HSE06 predicts that a neutral Nb vacancy (11-fold site) in Nb5Ga2Sb (I4/mcm) (32-atom cell, from the pure elements) (remark: doubtful: it includes the strain energy of another functional's geometry) has an energy of formation of 3.18 eV.
LDA predicts that a H dopant on an O site in rutile-type SiO2 (H doping level: 6.25%) (remark: doubtful: the moment doesn't fit the electron count, so bands are partly filled on this k-mesh) has a net spin magnetisation per cell of 0.541 Bohr magnetons and a largest atomic spin magnetic moment of 0.110 Bohr magnetons.
HSE06 predicts that a Ru dopant on a Co site in AlNiCoFe (#216) (1 out of 8) has an electronic density of states near the Fermi level (within about 0.4 eV) of 0.298 states/eV per atom, a near-E_F spin polarization of -35.84 % and a largest atomic spin magnetic moment of 3.501 Bohr magnetons.
PET-OMAD-S (machine-learned potential) predicts that the neutral S vacancy (site 3 of 3) in Sn3TiS7Se (#160) (24 atoms per supercell, pure elements as reference) has an energy of formation of 1.30 eV.
PBEsol predicts that InCo2U2 (100) (#127) (film thickness 11.0 Å) has a magnetic moment per atom of 0.32 μB/atom.
MACE-MPA-0 (machine-learned potential) gives the neutral Sc vacancy (site 3 of 3) in Sc2S3 (#148) (30-atom cell, S-rich growth conditions) an energy of formation of 2.89 eV.
r²SCAN gives a Ge dopant on an In site (next to 2 N) in In4N3As (#25) (1 out of 16) a unit cell dimension a of 3.713 Å, a unit cell dimension b of 7.438 Å, a c lattice constant of 5.207 Å, a mean distance between the dopant and its 2 nearest neighbours of 1.968 Å and a volumetric strain based on volume per atom of -1.055 %.
LDA predicts that TaZr3S8 (#166) has an electronic density of states near the Fermi level (within about 0.4 eV) of 0.312 states/eV per atom.
DD-r2SCANH gives Se substituting for Cl (4-fold site) in RbCl3 (R-3m) (1 in 24) a net spin magnetisation per cell of 1 Bohr magnetons and a largest atomic spin magnetic moment of 0.428 Bohr magnetons.
PBEsol gives VAgO3 (#204) a heat of formation of -1.59 eV/atom.
HSE06 gives the neutral O vacancy (site 3 of 4) in W2CuCaO8 (#2) (36 atoms per supercell, pure elements as reference) (remark: doubtful: it includes the strain energy of another functional's geometry) an energy of formation of 3.92 eV.
PET-OMat-S (machine-learned potential) predicts that Ga5IrZr3 (#189) has a bulk elastic modulus of 118 GPa.